Within DFT-r2SCAN, N on O's site near the interface of amorphous SiO2 on amorphous InGaZnO4 (0.8 Å into the amorphous InGaZnO4 from interface 1, at a site bonded to 1 Ga + 1 In + 1 Si) (remark: one site in one model; a metastable level in HSE06; the glass itself may hold the carrier; the same calculation in HSE06 missed its lab check) is found to have a transition level above valence band of amorphous InGaZnO4 (0/-1) of 1.38 eV.